Within r2SCAN+rVV10, the reaction Nb-O + H2S → Nb-SH + H-O of one molecule with one Nb-O bond in Nb2O5 (amorphous) (once reacted, at one 1.83-Å bond, selected as giving a low product energy, whose attacked Nb carries 5 O and whose leaving O carries 2 Nb set at 109° to the bond) (remark: a learned potential made the glass; other bonds change too; the attacked bond doesn't fully break) is found to have a Nb···O separation of the attacked centre and the leaving atom of 2.04 angstrom, a separation between the Nb under attack and the incoming molecule's S of 2.46 angstrom, a separation between the incoming molecule's S and the transferred H of 2.97 angstrom and a distance d(O–H) between the leaving and transferred atoms of 0.98 angstrom.